Computed values

| Compound | Symmetry | System | Method | Remark | Result |
|---|---|---|---|---|---|
| GaK | No. 62 | (001) slab, 12.7 Å film | HSE06 | - | computed E_gap 0.0 eV |
| β-MoSi2 | - | substitutional Mn on the Mo site, 1 in 9 | TPSSh | doubtful: the moment doesn't fit the electron count, so bands are partly filled on this k-mesh | computed energy gap between occupied and unoccupied states 0.000 eV; total spin moment m_s of the cell 1.25 μ_B; largest atomic spin magnetic moment 1.706 μ_B |
| Ta5Nb3C4 | Cm | - | r²SCAN | - | density of states within about 0.4 eV of the Fermi energy 0.279 states/eV per atom |
| Al2LaCaSi2 | No. 164 | neutral Ca self-interstitial, 24-atom cell, from the pure elements | r²SCAN | - | E_form 2.4 eV |